Computed values

- GaSe, nanosheet, double layer, interlayer rotation 180°, Se–Se eclipsed across the interface: MVS ionization energy 6.2 eV
- WSTe, nanosheet, 2L, parallel, top-layer S over bottom-layer W: r²SCAN+D3(BJ) (remark: doubtful) ionization energy 3.2 eV